Computed values

With r2SCAN, averaged at 300 K, over all directions, we obtain for monoclinic Be1 Li2 Se4 Si1 (No. 7) a direction-averaged hole mass of 0.86 m0.